Simulation summary

formula & space group & system & method & remark & result \\
\hline
ZnInGaO$_{4}$ & R3m & W substituting for In (WIn), modeled as ordered, net charge +3 per defect, ignoring phonon scattering by free carriers, mean over all directions & HSE06 (partly with r2SCAN force constants) + T-matrix and Boltzmann transport & the same calculation in r2SCAN missed its lab check on dopants that give free carriers; the defect's scattering is probably a little low; the change in the bonds probably reaches beyond the atoms calculated; the real, disordered material conducts heat much less well & phonon thermal conductivity at 300 K and a defect density of 1 × 10¹⁷ cm⁻³ 25.4 W/(m K); lattice component of the thermal conductivity at 300 K with 1 × 10¹⁸ defects per cm³ 25.1 W/(m K); lattice heat conductivity for 1 × 10¹⁹ defects per cubic centimeter at 300 K 23.1 W/(m K); lattice thermal conductivity (LTC) with 1 × 10^20 defects/cm^3 at T = 300 K 15.9 W/(m K); κ$_{L}$ at 300 K with 1 × 10²¹ defects/cm³ 7.31 W/(m K) \\
atomic Cl adsorbed on α-cristobalite SiO2(101) with 4.9 Si-CH3 per nm² & - & coverage 0.61 per nm², reacted: on 1 Si, CH3 came loose from the slab, and in the surface 1 Si-C bond opened & RPBE-D3//r2SCAN+rVV10 & not checked against measurements; other products may be lower & ΔE$_{ads}$, reactive, from the gas phase (exothermic < 0) -1.05 eV \\